First-principles data

| compound | space group | system | method | result | expt. |
|---|---|---|---|---|---|
| hafnia | #137 | - | DFT-PBE | mean electronic relative permittivity 4.970; long-wavelength refractive index (mean over directions) 2.229; birefringence (extraordinary less ordinary index) -0.099; lowest optical phonon at the zone centre (negative if imaginary) -32.41 cm⁻¹ | HfO2 (phase not stated): electronic permittivity = 4 (from refractive index squared), refractive index = 1.95 (infrared) |
| TiTaC2 | R-3m | +5.4% shear strain between [11-20] and [0001] | DFT-PBEsol | mean distance to the nearest neighbour 2.129 Å; shortest distance from Ti to its first shell of neighbours 2.118 Å; longest distance from Ti to its first shell of neighbours 2.231 Å | - |
| CdBiS2Cl | #62 | -3% (100) biaxial strain | GLLB-SC | theoretical smallest direct gap 3.741 eV | - |
| Cu2ZrP2 | #164 | - | MACE-MPA-0 (machine-learned potential) | volume 16 Å³ per atom | - |
| GaAlO3 | #31 | - | DFT-PBEsol | formation energy -2.4 eV per atom | - |
| ZrTiGeSi3 | C2 | -1% biaxial strain in the (001) plane | DFT (LDA) | lattice constant a 4.890 Å; lattice constant b 8.354 Å; lattice constant c 5.007 Å; density 5.500 g/cm³; mean distance to the nearest neighbour 2.588 Å; shortest distance from Si to its first shell of neighbours 2.570 Å | - |
| SnCSi2O8 | #5 | +1.5% (010) biaxial strain | CHGNet 0.3.0 (machine-learned potential) | volume 13 Å³ per atom | - |
| BaCaTi2O6 | #38 | - | GW (G₀W₀@PBE) | theoretical band gap 3.8 eV | - |